Computed values

compound & space group & case & method & remark & result \\
\hline
Co2 Mg1 Ta1 & P4/mmm, tetragonal & +1.6% equibiaxial strain in (001), other strain components zero & DFT (r2SCAN) & - & minimum optical phonon frequency ω_min at the Γ point (imaginary modes negative) 146.9 cm^-1 \\
Al2 Ru1 W1 & Ama2, orthorhombic & at the lattice parameters of WRuIr2 & DFT-PBEsol & - & electron-phonon mass enhancement parameter λ 0.848; electron mean free path at 300 K 1.503 nm \\
ordered Ta0.5Nb0.5Mo4 & Cmmm, orthorhombic & +2% equibiaxial strain in (001), other strain components zero & BEEF-vdW & - & energy relative to the unstrained structure 19.36 meV/atom; mean in-plane stress (negative in compression) 9.685 GPa \\
Ag1 Ba1 Ge1 & P-6m2, hexagonal & - & OFR2 & - & D(E) averaged from about 0.2 eV below to about 0.2 eV above EF 0.924 states/eV per atom; mean Fermi speed 3.227 10⁵ m/s \\
Au1 Cu1 Mg1 Sc1 & F-43m, cubic & - & DFT-PBEsol & - & electron-phonon resistivity at 300 K 15.0 μΩ-cm \\
Na2Ga2SSe3 & R3m & - & r2SCAN+D3(BJ) & - & volume 25.1 A^3/atom \\
Sc2Al2GeO8 & C2/m & - & DD-RSH-CAM & - & theoretical VBM–CBM gap 7.12 eV \\
Cu1 Ir1 Ti1 & Cmcm, orthorhombic & at the lattice parameters of TiCoCu & AM05 & - & D(E) averaged from about 0.2 eV below to about 0.2 eV above EF 0.447 states/eV per atom \\
ScMn3Pb2 & P-3m1 & - & DFT (LDA) & not the ground state & net magnetic moment μ 0.94 Bohr magnetons per atom \\
F3 Mo1 O3 Rb3 & R3, rhombohedral & - & MACE-MPA-0 (machine-learned potential) & - & stiffness matrix element C44 14.49 GPa; νH 0.313; vL (polycrystal) 3.471 km/s; aggregate shear-wave velocity VS 1.810 km/s; Debye temperature derived from elastic moduli 220.3 K \\
ordered Cd0.25Zn0.75S0.75Te0.25 & Cm, monoclinic & +3% uniaxial deformation along [100], cell otherwise fixed & hybrid DFT (HSE06) & - & theoretical min. direct gap 1.046 eV; energy relative to the unstrained structure 6.367 meV/atom; uniaxial normal stress (compression negative) 2.846 GPa \\
Ag1 Ca2 P2 Pd1 & P-6m2, hexagonal & - & DFT-PBEsol & doubtful: two programs disagree under PBEsol & c-axis Drude plasma frequency 0.300 eV; ρ0 × λ (∥ c) 1175 10⁻¹⁶ Ω m² \\